When F₆HgKLiRb in P4/nmm is calculated with PBEsol, the N(E) within ~0.4 eV of EF is 0.451 states/eV per atom and the total energy with respect to the F4̄3m-ordered phase is -1.117 meV atom⁻¹.
When BaCa₂FInO₄ in I4/mcm is calculated with r2SCAN, the electron band mass is 0.48 m_e.
We ran PBEsol on Nb₅W₄ in P3̄m1 and found that its theoretical Eg is 0.00 eV.
We ran HSE06 on CaCuFeGe₂ in I4̄m2 (biaxially strained by +2.4% in the (001) plane) (remark: not the ground state) and found that its N(E) within ~0.2 eV of EF is 0.194 states/eV per atom, its spin polarisation near the Fermi level is 24.65 % and its maximum site-projected spin moment is 3.045 μB.
When Sb₄Zr₅ in P6₃/mcm (biaxially strained by -3% in the (112̄0) plane) is calculated with r2SCAN, the ε⊥ (normal to the (112̄0) plane) is 2.927 %.
We ran rVV10 on C₈H₄N₂S₂ in P2₁/c (external pressure of 4.5 GPa) and found that its theoretical direct band gap is 2.589 eV.
We ran HSE06 on B5P2BiSb2 in R3m and found that its theoretical Eg is 0.54 eV.
We ran AK13 on HgCd3Zn4Te8 in R3m (+2.4% shear strain between [0001] and [1-100]) and found that its harmonic mean of the directional hole effective masses is 0.296 m_e.
When Ni₂ScSi₃ in I4/mmm is calculated with r2SCAN, the N(E) within ~0.4 eV of EF is 0.449 states/eV per atom.
When As₃CdCsMg₃ in Pmm2 is calculated with PBEsol, the lowest Γ-point phonon frequency excluding acoustic modes (imaginary reported as negative) is 38.51 1/cm.
When AlGaS2 in Cm is calculated with vdW-DF2, the harmonic mean of the directional hole effective masses is 0.619 m_e.
When BiCu₃ in P6₃/mmc is calculated with r2SCAN, the unit-cell parameter a is 5.954 Å, the cell length c is 4.170 Å, the ρ is 10.37 g/cm³, the average nearest-neighbour interatomic distance is 2.602 Å and the smallest separation between any bismuth atom and another atom is 2.882 Å.
When As₃CsMg₂Zn₂ in Pmmm is calculated with r2SCAN, the volume per atom is 25.1 Å³/atom.
We ran SevenNet-0 (machine-learned potential) on As₂BaMnO₂SrZn₂ in I4mm and found that its volume per atom is 19.3 Å³/atom.
When Cd₂CoC₁₀N₄O₈H₁₄Cl₄ in P1̄ is calculated with HSE06, the Debye temperature (elastic) is 262.2 K.
We ran MACE-MPA-0 (machine-learned potential) on CsNaO₄Zn₃ in Cm (remark: without LO-TO splitting) and found that its highest phonon wavenumber at q = 0 (without LO–TO splitting) is 545 1/cm.
When Al₄CoNi₂ in R3̄m is calculated with PBEsol, the volume per atom is 14.3 Å³/atom.
When W2SSe2Te in P3m1 is calculated with HSEsol, the theoretical Eg is 1.10 eV.
When Br₄I₂K₂Te in C2/m (biaxially strained by -1% in the (010) plane) is calculated with HSE06, the maximum first-shell Te–neighbour separation r_max is 2.928 Å and the ε⊥ (normal to the (010) plane) is 0.707 %.
We ran BEEF-vdW on CaO₆Pb₂Zr in F4̄3m (remark: doubtful) and found that its harmonic mean of the directional hole effective masses is 1.563 m_e.
When Cl₆IP in P4̄2₁m is calculated with HSE06+D3, the theoretical Eg is 3.38 eV.
When neptunium diantimonide in Cmce is calculated with HSE06, the theoretical Eg is 0.00 eV.
When Mo₃Os₂V₄ in P3̄m1 (external pressure of 8 GPa) is calculated with PET-OMat-S (machine-learned potential), the volume per atom is 13.9 Å³/atom.
When cesium diuranate in C2/m ((001) biaxial strain, ε∥ = +2.25%, ε⊥ = 0) is calculated with HSE06, the theoretical Eg is 3.54 eV.
When Ti3MnS6 in R-3 is calculated with MACE-MPA-0 (machine-learned potential) (remark: without LO-TO splitting), the highest phonon wavenumber at q = 0 (without LO–TO splitting) is 356 1/cm.
We ran r2SCAN+SOC on Al4SbSe3 in I4/mmm and found that its theoretical Eg is 0.00 eV.
When Co₄CuNi in P6̄ is calculated with HSE06, the N(E) within ~0.2 eV of EF is 0.356 states/eV per atom, the spin polarisation near the Fermi level is -36.67 % and the maximum site-projected spin moment is 2.145 μB.
We ran rVV10 on C₄H₁₂Br₄CuN₂ in C2/c (external pressure of 12 GPa) and found that its volume per atom is 9.0 Å³/atom.
When Ba₃LaZn₄ in P4/mmm is calculated with PBEsol, the N(E) within ~0.2 eV of EF is 0.802 states/eV per atom.
We ran r2SCAN on Ca₂CrNbO₆ in C2/m and found that its magnetization M is 0.30 μB/atom.
We ran BLYP on PdPt3In4 in Im-3m (-0.75% uniaxial strain along [110]) and found that its N(E) within ~0.2 eV of EF is 0.368 states/eV per atom.
When CdCs₂Se₃SnTe in Cm is calculated with MACE-MPA-0 (machine-learned potential), the heat of formation is -0.80 eV atom⁻¹.